Simulation summary

| Formula | System | Method | Remark | E_B(Zn 2p3/2) − E_B(substrate Zn 2p3/2) [eV] |
|---|---|---|---|---|
| clean wurtzite ZnO(10-10) | surface Zn atom (bonded to 3 O, and to N of the adsorbate; 0.1 Å above the adsorbate-free surface's top heavy atom; one of 2 alike) beside the adsorbed product of the step SiH(NMe2)3 → SiH(NMe2)2* + NMe2*, coverage 0.75 × 10¹⁴ cm⁻² | HSE06 ΔSCF on r2SCAN+rVV10 geometries | its lab check passed, but had no case like this; the product may have lower forms | -0.19 |